DFT results

compound; space group; system; method; remark; result
the reaction Hf(NH2)CpCl3* + H* → Hf(NH2)CpCl2* + HCl* on Hf/N-terminated HfN(100); -; -; harmonic transition-state theory on optB88-vdW//rev-vdW-DF2; "the same calculation in rev-vdW-DF2 missed its lab check on barriers; a reactant or product has no intact minimum"; "log10(k_f/s⁻¹) at 200 °C, per site at unit coverages -24.4; log10(k_f/s⁻¹) at 300 °C, per site at unit coverages -17.9; log10(k_f/s⁻¹) at 400 °C, per site at unit coverages -13.2"
alpha-quartz SiO2; P3221, No. 154; defect pair of N on the O site and S on the O site, charge 0, spin 1/2, about C1 symmetry, nucleus: S with 2 Si at 2.09 Å, part of the defect, 2.78 Å from the atom with the most spin; HSE06; the isotropic part lacks core polarization; "smallest-magnitude principal value of the ³³S hyperfine tensor 13.9 MHz; principal component of A(³³S) with the second-largest magnitude 14.0 MHz; largest-magnitude principal value of the ³³S hyperfine tensor 65.3 MHz"